Ba6Sb2N in Cmce / HSE06 hybrid DFT / theoretical band gap 0.0 eV
Pu2Te4O11Cl2 in P-1 / r2SCAN shifted to the HSE06 gap / refractive index at 589 nm (at 19° from b) 1.97 / refractive index at 589 nm (at 27° from a) 2.09 / refractive index at 589 nm (at 57° from c) 2.16
Zr6AgAu in I4/mmm / r2SCAN meta-GGA / colour CIELAB (L*) 84 / colour CIELAB (a*) 0.00 / colour CIELAB (b*) 8 / colour CIELAB (C*) 8
Y6GeTe3S2 in C2/m / r2SCAN+rVV10 / states at the Fermi level per eV per atom of its element (Y 4d) 0.62 / states at the Fermi level per eV per atom of its element (Ge 4s) 0.006 / states at the Fermi level per eV per atom of its element (Ge 4p) 0.11 / states at the Fermi level per eV per atom of its element (Te 5s) 0.005 / states at the Fermi level per eV per atom of its element (Te 5p) 0.086 / states at the Fermi level per eV per atom of its element (S 3p) 0.045
SrAuSn in Pnma / r2SCAN meta-GGA / permittivity at 633 nm (ε1) 7.8 / permittivity at 633 nm (ε2) 18
Y4RuRh in I41/amd / r2SCAN meta-GGA / mean Bader charge (Y) 1.37 e / mean Bader charge (Ru) -2.81 e / mean Bader charge (Rh) -2.67 e
Fe6Ni5Pt in Cmmm / r2SCAN meta-GGA / states at the Fermi level 0.61 per eV per atom
Sr6CaMn4O13 in P21 / r2SCAN+U / largest spin moment within a sphere 3.09 μB / mean spin splitting in the top 1 eV of filled states 0.005 eV / mean spin splitting in the bottom 1 eV of empty states 0.004 eV / best other order less best altermagnet 0.9 meV per magnetic atom
Tl2LaYSe4 in P2/m / r2SCAN+rVV10 shifted to the HSE06 gap / refractive index at 589 nm (along b) 2.92 / refractive index at 589 nm (along a) 2.93 / refractive index at 589 nm (perpendicular to the ab plane) 3.00
Ba2CrH7 in C2/c / r2SCAN shifted to the HSE06 gap / onset of direct absorption at 1 per μm 4.25 eV / theoretical onset above band gap 0.04 eV / onset of direct absorption at 10 per μm 4.64 eV / direct absorption at 589 nm 0.00 per μm / efficiency of an ideal solar cell 0.5 μm thick by direct absorption 0.0 %
Mg6InSn12 in R-3, 119Sn Mössbauer spectroscopy / r2SCAN meta-GGA / mean isomer shift against CaSnO3 or SnO2 2.73 mm/s
Rb5NaF6 in C2/m / r2SCAN meta-GGA / mean Bader basin volume (Rb) 25.6 Å³ / mean Bader basin volume (Na) 9.6 Å³ / mean Bader basin volume (F) 18.3 Å³
KMnNpO6 in P312 / r2SCAN+U / other spins edge below the valence band top 0.29 eV / other spins edge above the conduction band bottom 0.09 eV
Hg2SnF6 in P-1, 119Sn Mössbauer spectrum / r2SCAN+rVV10 / isomer shift against CaSnO3 or SnO2 (Sn) -0.21 mm/s / quadrupole splitting (Sn) -0.83 mm/s / field gradient Vzz (Sn) 9.70 ×10²¹ V/m² / field gradient's asymmetry (Sn) 0.40
Ba4Mn3O7(BO3) in Amm2 / r2SCAN+U / field gradient Vzz (B) 2.54 ×10²¹ V/m² / field gradient's asymmetry (B) 0.25 / quadrupole coupling size (B) 2.50 MHz / highest NQR line (B) 1.26 MHz
InSbTe3 in R3m / GW (G0W0 from HSE06) / theoretical least direct gap 0.91 eV / quasiparticle weight at valence top 0.77 / quasiparticle weight at conduction bottom 0.78